r2SCAN+D3(BJ) predicts that monoclinic Pt1 S1 Se3 Zr1 (space group Cm) has a cell volume per atom of 23 Å³ per atom.

PET-OMAD-S (machine-learned potential) predicts that hexagonal N2 W1 (space group P-6m2) has an E_f of -0.5 eV per atom.